Calculated properties

LiWO3 (space group P21/c), (101) surface, against: TiO2 by band alignment in G0W0 (on r2SCAN's bands) (remark: about 0.7 eV more on a face of like energy) → barrier for electrons from rutile TiO2 by G0W0 at the most stable face 0.86 eV